spinel CdAl2Se4: theory against experiment

Density
- calculated, r²SCAN: 4.99 g/cm³
- calculated, GGA-PBEsol: 5.051 g/cm³
- calculated, GGA-PBE: 4.861 g/cm³
- calculated, r2SCAN+rVV10: 5.05 g/cm³
- calculated, LDA: 5.173 g/cm³
- calculated, HSE: 5.01 g/cm³
- lab: 5.13 g/cm³ (spinel, calculated from X-ray cell; phase made at 4.5 GPa and 400 C)

Lattice constant a
- calculated, GGA-PBE: 10.96 Å
- calculated, LDA: 10.74 Å
- calculated, GGA-PBEsol: 10.82 Å
- lab: 10.77 Å (spinel, metastable high-pressure phase)